Calculated properties

LaNiPdAs2 (P4/nmm) | DFT (r2SCAN) | average atomic basin volume of lanthanum from Bader analysis: 20.7 Å^3 | average atomic basin volume of nickel from Bader analysis: 13.1 Å^3 | average atomic basin volume of palladium from Bader analysis: 18.2 Å^3 | average atomic basin volume of arsenic from Bader analysis: 19.6 Å^3
RhSi3As2 (P1) | DFT (r2SCAN) | average atomic basin volume of rhodium from Bader analysis: 19.2 Å^3 | average atomic basin volume of silicon from Bader analysis: 14.0 Å^3 | average atomic basin volume of arsenic from Bader analysis: 23.5 Å^3
intermetallic Y2MgCu3Ga4 (P-4m2) | DFT (r2SCAN) | average atomic basin volume of yttrium from Bader analysis: 16.3 Å^3 | average atomic basin volume of magnesium from Bader analysis: 6.2 Å^3 | average atomic basin volume of copper from Bader analysis: 18.1 Å^3 | average atomic basin volume of gallium from Bader analysis: 21.0 Å^3
La4SiTeS2 (P2/m) | r²SCAN+rVV10 | average atomic basin volume of lanthanum from Bader analysis: 23.5 Å^3 | average atomic basin volume of silicon from Bader analysis: 36.0 Å^3 | average atomic basin volume of tellurium from Bader analysis: 39.6 Å^3 | average atomic basin volume of sulfur from Bader analysis: 29.9 Å^3
intermetallic Ba5RhAu (C2/c) | DFT (r2SCAN) | average atomic basin volume of barium from Bader analysis: 48.6 Å^3 | average atomic basin volume of rhodium from Bader analysis: 45.0 Å^3 | average atomic basin volume of gold from Bader analysis: 54.7 Å^3
YCoIn4 (Cmcm) | DFT (r2SCAN) | average atomic basin volume of yttrium from Bader analysis: 17.8 Å^3 | average atomic basin volume of cobalt from Bader analysis: 16.5 Å^3 | average atomic basin volume of indium from Bader analysis: 24.2 Å^3
intermetallic Ca2PtCu3Ga4 (P-4m2) | DFT (r2SCAN) | average atomic basin volume of calcium from Bader analysis: 13.7 Å^3 | average atomic basin volume of platinum from Bader analysis: 24.8 Å^3 | average atomic basin volume of copper from Bader analysis: 17.4 Å^3 | average atomic basin volume of gallium from Bader analysis: 18.0 Å^3
PtAg5 (Cmmm) | DFT (r2SCAN) | average atomic basin volume of platinum from Bader analysis: 19.6 Å^3 | average atomic basin volume of silver from Bader analysis: 16.3 Å^3
intermetallic Ba4MgAu (P-1) | DFT (r2SCAN) | average atomic basin volume of barium from Bader analysis: 42.5 Å^3 | average atomic basin volume of magnesium from Bader analysis: 65.8 Å^3 | average atomic basin volume of gold from Bader analysis: 43.3 Å^3
intermetallic V2MnRu (Fm-3m) | DFT (r2SCAN) | average atomic basin volume of vanadium from Bader analysis: 10.3 Å^3 | average atomic basin volume of manganese from Bader analysis: 13.3 Å^3 | average atomic basin volume of ruthenium from Bader analysis: 19.7 Å^3
Li2AcRhH8 (P-3m1) | DFT (r2SCAN) | average atomic basin volume of lithium from Bader analysis: 3.5 Å^3 | average atomic basin volume of actinium from Bader analysis: 24.4 Å^3 | average atomic basin volume of rhodium from Bader analysis: 17.2 Å^3 | average atomic basin volume of hydrogen from Bader analysis: 8.8 Å^3
calcium gold phosphide (CaAu2P4) (Fddd) | DFT (r2SCAN) | average atomic basin volume of calcium from Bader analysis: 14.8 Å^3 | average atomic basin volume of gold from Bader analysis: 27.6 Å^3 | average atomic basin volume of phosphorus from Bader analysis: 20.2 Å^3
Ba2Pt6GaSi (R-3m) | DFT (r2SCAN) | average atomic basin volume of barium from Bader analysis: 25.4 Å^3 | average atomic basin volume of platinum from Bader analysis: 23.2 Å^3 | average atomic basin volume of gallium from Bader analysis: 13.8 Å^3 | average atomic basin volume of silicon from Bader analysis: 9.4 Å^3
sodium silver zinc fluoride (NaAg2ZnF6) (P2_1/c) | DFT (r2SCAN) | average atomic basin volume of sodium from Bader analysis: 7.8 Å^3 | average atomic basin volume of silver from Bader analysis: 16.5 Å^3 | average atomic basin volume of zinc from Bader analysis: 8.5 Å^3 | average atomic basin volume of fluorine from Bader analysis: 13.3 Å^3
lithium tantalum oxide (Li5TaO5) (C2/m) | DFT (r2SCAN) | average atomic basin volume of lithium from Bader analysis: 3.1 Å^3 | average atomic basin volume of tantalum from Bader analysis: 8.8 Å^3 | average atomic basin volume of oxygen from Bader analysis: 16.3 Å^3
Fr3AmSb2O6 (P-3m1) | DFT (r2SCAN) | average atomic basin volume of francium from Bader analysis: 38.6 Å^3 | average atomic basin volume of americium from Bader analysis: 18.1 Å^3 | average atomic basin volume of antimony from Bader analysis: 28.3 Å^3 | average atomic basin volume of oxygen from Bader analysis: 16.3 Å^3